Computed values

amorphous In-Ga-Zn-O (In:Ga:Zn = 4:2:3), O atom (neighbours In at 2.07 Å (which has 5 O), In at 2.11 Å (6 O), In at 2.11 Å (4 O); 3.25 Å from the defect) at an O vacancy holding one H (charge 0; as H on metal; the missing O was bonded to 3 In; nearest metals In at 2.0 Å, In at 2.0 Å, In at 2.3 Å, Zn at 2.8 Å and Zn at 3.0 Å) by r2SCAN (remark: not checked against measurements; a learned potential made the glass; it may ionize in a larger cell; this form is never the stable one in HSE06) => ¹⁷O Fermi contact term -59.9 MHz, ¹⁷O hyperfine coupling A_xx (smallest-magnitude principal value) -51.7 MHz, oxygen-17 principal hyperfine parameter A of intermediate magnitude -52.0 MHz, largest-magnitude ¹⁷O A-tensor principal component -76.2 MHz
GaAs (space group F-43m), N on As's site at the Ga core of the Lomer edge dislocation, Burgers vector 1/2⟨110⟩, line along ⟨110⟩, glide plane (001), core structure: 5/7 ring, one defect per 16.0 Å of line by r2SCAN (remark: this method missed its lab check in Si; the crystal between the cell's cores is strongly sheared) => binding energy to the dislocation (positive = attractive) at a Fermi level 0.24 eV above the VBM 1.12 eV, binding energy to the dislocation (positive = attractive) at a Fermi level 0.37 eV above the VBM 1.12 eV